Simulation summary

Crystal & Theory & Interface energy E$_{int}$ [J m⁻²] \\
\hline
Y on GaAs(110) & r²SCAN & -3.47 \\
Au on Ga$_{2}$AsSb(110) & r²SCAN & 0.395 \\
Gd on InP(001) & r²SCAN & -3.40 \\
NbB2 on GaP(110) & r²SCAN & 1.19 \\
C$_{49}$-TiSi$_{2}$ on Si(111) & r²SCAN & 1.38 \\
ZrSi on Si(100) & r²SCAN & 1.62 \\
Gd$_{3}$Si$_{5}$ on InAs(110) & r²SCAN & -0.238 \\
GdSi on Si(100), with segregated Ga & r²SCAN & 0.741 \\
NbSi$_{2}$ on ZnSe(110) & r²SCAN & 1.35 \\
Li on Cd2SeTe(001) & r²SCAN & -3.95 \\
TaGe$_{2}$ on Si(110) & r²SCAN & 0.908 \\
Re on AlP(110) & r²SCAN & 1.46 \\
Au on Cd2SeTe(110) & r²SCAN & 0.664 \\
CaGe on Si(100) & r²SCAN & 0.211 \\
Pt on GaP(100) & r²SCAN & -0.672 \\
Rh2Si on Ge(111) & r²SCAN & 0.401 \\
NiAl on GaAs(110) & r²SCAN & 1.34 \\
MoSi$_{2}$ on ZnS(110) & r²SCAN & 1.88 \\
Pd on Cd2SeTe(001) & r²SCAN & 0.126 \\
Hf3Si2 on Si(001) & r²SCAN & 1.18 \\
CaSi on Ga$_{2}$AsSb(001) & r²SCAN & -0.391 \\
Ho on SiGe(110) & r²SCAN & -1.89 \\
GdSi on ZnSe(001) & r²SCAN & -1.16 \\
Tm on In$_{2}$AsP(001) & r²SCAN & -2.81 \\